Simulation summary

With a mean-field microkinetic model on optB88-vdW//rev-vdW-DF2 (worse than guessing on published processes), we obtain for thermal ALD of NiSi on Ni/Si-terminated NiSi(010) (axes b < a < c) from NiCl2, then SiH3CH3 (doses: 10 Pa for 2 s then 100 Pa for 10 s, with 5 s purges) (remark: this model missed its lab check; growth may be false or begin too cold, as the functionals may put it too far downhill; growth from the precursor alone may be false; some by-products' volatility is assumed; saturation is unsure, as dense layers rebuild the surface; unlimited, CVD-like growth from an endless supply of gas, off the film's composition, with solid C favoured; the amount may depend on the film's assumed reach) a net areal density of Ni atoms added per cycle at 400 °C of 43 atoms/nm² and a net areal density of Si atoms added per cycle at 400 °C of 86 atoms/nm².

Calculations on Ni(iPr-dad)2/O3/H2 thermal ALD of Ni on Ni(111) (doses: 10 Pa for 2 s then 100 Pa for 10 s then 100 Pa for 10 s, with 5 s purges, iPr-dad: 1,4-diisopropyl-1,4-diazabutadiene) with a mean-field microkinetic model on optB88-vdW//rev-vdW-DF2 (worse than guessing on published processes) (remark: this model missed its lab check; the model has no sink for the precursor's carbon, so any that stays limits growth; no growth of Ni, with solid C favoured; that may be false, as this functional puts deposition too far uphill) yield a net areal density of Ni atoms added per cycle at 100 °C of 0.00 atoms/nm².